At the scalar-relativistic r2SCAN level, the Na–Ar pair (neutral atoms, isolated) (lowest electronic state found, positive when Ar carries the partial positive charge) shows a μ(R = 2.6 Å) of 2.29 D, a μ(R = 2.8 Å) of 1.95 D, a μ(R = 3 Å) of 1.59 D and a μ(R = 3.25 Å) of 1.18 D.
At the RPBE//rev-vdW-DF2 level, the elementary step CH₂CCH* + * → CH₂C* + CH* on Ir(111) (remark: not checked against measurements) shows a reaction energy with each species adsorbed separately of -0.63 eV.
According to r2SCAN+rVV10, Crᵢ in AlSb (remark: a lower state may be missing) has a no. of unpaired e⁻ (charge +2) of 4, a no. of unpaired e⁻ (charge +1) of 5, a m_loc(Cr), q = +2, PAW-sphere projection of 3.53 μ_B and a m_loc(Cr), q = +1, PAW-sphere projection of 3.71 μ_B.
According to harmonic transition-state theory on r2SCAN+rVV10//rev-vdW-DF2, HBr* dissociation into Br* and H* on N-covered Mo(110) (8.0 N atoms nm⁻²) (slab cell with a surface area of 1.12 nm²) (remark: the same calculation in rev-vdW-DF2 missed its lab check on clean surfaces' barriers; the layer rearranges into a higher form than its reference, and a lower one may exist; the barrier may be far too high, as the top wasn't joined to the reactant; any barrier to entering the layer is left out; no saddle, as the path falls straight to the products) has a decadic logarithm of the reactive sticking coefficient at 300 °C in the absence of blocking by the layer of -2.1.
According to r2SCAN+rVV10, one NO molecule in amorphous SiCN:H with a hydrogen content of 39 at.% (simulation cell Si₃₆N₂₂C₂₈H₅₄) (at the bottleneck of one simulation cell, in a ring of 12 Si, 5 C and 7 N atoms, centered 1.37 Å from the nearest atom of the unperturbed glass, shortest contact O–H 2.02 Å) (remark: the glass is a bond-switching model; the search can miss sites where the gas takes an electron or reacts; the top is approximate, as no saddle converged) has a jump length across the barrier of 7.1 Å, a max. net displacement of a matrix atom in the diffusion jump of 0.1 Å, a saddle-point energy of that single hop relative to its higher-energy endpoint (lower-precision settings) of 1.29 eV and a hopping barrier for that one jump from its deeper minimum, using coarser settings of 1.35 eV.
According to ωB97M-V/C-PCM//B3LYP-D4, the aqueous cleavage of the Si-O bond of Si(OSi(OH)3)2F-OSi(OH)3 (a cluster model of SiO2) by HF with H3O⁺ (1 M pre-complexed etchant, +3 explicit H2O, associative route) (remark: this method missed its lab check; the change with temperature is unreliable) has a log₁₀(k_TST/s⁻¹) per bond (80 °C, [preassociated etchant] = 1 M) of -0.4.
At the LAK + defect scattering theory level, Pᵢ in cubic Au (Fm-3m) shows a Δρ0/c in the dilute limit of 9.92 μΩ cm per at.%.
According to CCSD(T)//ωB97X-D3(BJ), the gas-phase dissociative ionization e⁻ + AlMe(OiPr) → Al(OiPr) + CH3⁺ + 2 e⁻ (remark: not checked against measurements) has a thermochemical threshold at 0 K of 11.15 eV.
At the r2SCAN+rVV10 level, the reaction Cu* + 2 Cl* + HI(g) → Cu vacancy + CuClI(g) + HCl(g) at a top Cu atom (originally bonded to 4 Cl) on CuCl2(001) (1.67 nm² cell) (remark: this method missed its lab check on which materials etch; a lower magnetic state may exist) shows a ΔE_rxn per atom removed (overall reaction) of 3.15 eV.
According to r²SCAN, B segregated at the Σ9 (114)[1-10] symmetric tilt grain boundary in bcc W (one solute per 0.85 nm² of boundary area) (remark: only its sign was checked against measurements) has a Rice-Wang change in cleavage work per impurity atom (negative when embrittling), impurity left in place on cleavage of 0.51 eV and a W_sep(segregated) − W_sep(clean), as-cleaved solute position of 0.10 J/m².
According to LDA, germanium-doped Hf₀.₅Zr₀.₅O₂, monoclinic P21/c polymorph, 6.25% cation-site doping (epitaxially strained to the (001) plane of the polar phase at 0% biaxial strain, in its own lowest-energy orientation, single Hf₁₅Zr₁₅Ge₂O₆₄ SQS) (remark: not checked against measurements) has a one third of the trace of the static dielectric tensor at fixed strain of 18.8, a static εzz at fixed strain, z along the film normal, the long axis along z and the twofold axis normal to z of 15.7, a one third of the trace of the optical dielectric tensor of 5.16, a smallest principal static relative permittivity, strain-clamped of 15.5, a middle eigenvalue of the static dielectric tensor at fixed strain of 20.1 and a largest principal static dielectric constant at fixed strain of 20.9.
According to PBEsol, Taᵢ diffusion in monoclinic HfO₂ (path: the lowest for long-range travel along one line, charge +2) (remark: not checked against measurements) has a barrier height for migration of 2.62 eV.
At the rev-vdW-DF2 level, surface-bound CH₃CHCH on silicon-terminated tetragonal MoSi₂(112) (remark: this method missed its lab check) shows a formation energy (reference species: CH₄(g), H₂(g)) of 2.16 eV.
According to PBEsol on HSE06 geometries, the (B_Ge + Hᵢ) complex in zinc-blende Si₀.₅Ge₀.₅ (F-43m) (an ordered alloy, charge -1, spin 1/2, about C3v symmetry, nucleus: Si with 1 B at 2.05 Å and 3 Ge at 2.40 to 2.44 Å, 4.05 Å from the atom with the most spin, mean of 3 alike) (remark: this charge is never the stable one; probably depends on the cell's size) has a Voronoi spin population of the atom of 0.009 electrons.
According to HISS, H_i near the interfaces of the Hf₀.₅Zr₀.₅O₂/SiO₂/Si(001) stack (1.5 Å into the amorphous Hf0.5Zr0.5O2 from interface 3, the second interface of SiO2 with Hf0.5Zr0.5O2, bonded to 1 O at charge +1, bonded to 1 Hf at charge -1, Fermi level at the VBM of Si, against H2 molecules) (remark: one site in one model; not checked against measurements) has a formation energy of the defect with charge q = +1 of 0.17 eV, a formation energy of the defect with charge q = 0 of 2.59 eV and a formation energy of the defect with charge q = -1 of 2.21 eV.
At the PBE0-D3(BJ)//ωB97X-D3(BJ) level, the gas-phase dissociative ionization e⁻ + Al(OiPr)3 → Al(OiPr)2 + OiPr⁺ (rearranged) + 2 e⁻ (remark: not checked against measurements) shows a thermochemical threshold at 0 K of 10.38 eV.
At the r²SCAN level, an In atom (bonded to 5 O; 3.37 Å from the defect) at interstitial H (charge +1; as a hydroxyl; nearest metals Zn at 2.4 Å, In at 2.6 Å, In at 2.7 Å, Ga at 2.9 Å and In at 3.4 Å) in low-density non-crystalline InGaZnO₄ (mass density 5.53 g/cm³) (remark: not checked against measurements; a learned potential made the glass; includes a lasting rearrangement of the glass; without the cell's charged background, about 0.2 eV higher per unit of positive charge; with the core hole its sign may differ) shows an initial-state ΔBE(In 1s) vs. the In mean in the defect-free film of 0.10 eV and an In 1s binding energy shift in the initial-state approximation, relative to the same atom without the defect of -0.04 eV.
At the r2SCAN+rVV10 level, free-standing GeO₂ in the rutile structure (P42/mnm, (101) slab, thickness = 3 cation layers) (adsorbate-free) (remark: the same calculation in HSE06 missed its lab check; it may have no barrier to the lower form; only metastable; the k-mesh can miss a band edge) shows an ionisation energy from the bulk band edge (mean of both faces) of 7.54 eV.
At the ωB97M-V/SMD//B3LYP-D4 level, Si–N bond cleavage in the silicon nitride cluster model Si(NHSiH₃)₂(OH)-NHSiH₃ by F⁻ with NH₄⁺ in aqueous solution (1 M pre-complexed etchant, +3 explicit H2O, associative route) (remark: this method missed its lab check) shows a G(reactant complex) − G(separated reactants) at 25 °C of 15.3 kJ/mol, a G_rel of the 1st TS (forming Si–F bond, 25 °C, zero at separated reactants) of 79.0 kJ/mol, a ΔG of the adduct intermediate with respect to the separate reactants at 25 °C of 21.1 kJ/mol, a Gibbs free energy of TS2 (Si–N bond cleavage) relative to the separated reactants at 25 °C of 23.7 kJ/mol and a ΔG(separated reactants → product complex) at 25 °C of 2.4 kJ/mol.
At the r²SCAN level, the (C_Si + O_N) complex in β-Si₃N₄ (charge +1, Cs symmetry, local vibrational mode: the 3rd highest of 3, in a phonon gap) (remark: its lab check passed, but had no case like this; may lie within the host's longitudinal optical band) shows a harmonic vibrational frequency shift on substituting ¹³C for the defect's ¹²C of -3.5 cm^-1 and a ν_harm(¹⁸O) − ν_harm(¹⁶O) for isotopic substitution of the defect O of -3.4 cm^-1.
According to detailed balance with unit sticking on r2SCAN+rVV10//rev-vdW-DF2, C₂H₂ on N-terminated ε-TaN(10-11) (remark: the same calculation in rev-vdW-DF2 missed its lab check on binding energies) has a lg(k_des/s⁻¹) at T = 200 °C of -24.6, a lg(k_des/s⁻¹) at T = 300 °C of -17.4 and a lg(k_des/s⁻¹) at T = 400 °C of -12.3.
At the harmonic transition-state theory on optB88-vdW//rev-vdW-DF2 level, NH₃* + F* -> NH₂* + HF* on Rh (111) (remark: the same calculation in rev-vdW-DF2 missed its lab check on barriers; a lower minimum lies just before the saddle) shows a log10 of the forward rate coefficient in s⁻¹ per surface site at 200 °C, for unit coverages of the reactants of 5.6, a log10 of the forward rate coefficient in s⁻¹ per surface site at 300 °C, for unit coverages of the reactants of 6.7 and a log10 of the forward rate coefficient in s⁻¹ per surface site at 400 °C, for unit coverages of the reactants of 7.5.
According to ωB97M-V//ωB97X-D3(BJ), gaseous SiCl2(NiPr2) (name: dichloro(diisopropylamido)silicon) has a proportion of Si 3p character in the extra electron's orbital in the optimised anion structure of 37 %, a proportion of Si 3s character in the extra electron's orbital in the optimised anion structure of 29 %, a proportion of Cl 3p character in the extra electron's orbital in the optimised anion structure of 21 % and a root-mean-square radius of the excess electron's orbital at the optimized anion geometry of 1.9 Å.
At the HSE06 on r2SCAN+rVV10 geometries level, an R-type WSe₂ homobilayer with AbA BcB stacking (vertical pressure Pz = 8 GPa, site labels in bottom-up order, uppercase anions) (remark: not checked against measurements) shows a VBM at Γ relative to the vacuum level above of -5.000 eV, a layer-resolved VBM weight (layer 1, numbered bottom to top) of 46 %, a layer-resolved VBM weight (layer 2, numbered bottom to top) of 54 %, a conduction band minimum at K relative to the top vacuum level of -3.698 eV, a wavefunction weight on layer 1 from the bottom at the conduction band edge Ec of 100 % and a wavefunction weight on layer 2 from the bottom at the conduction band edge Ec of 0.00 %.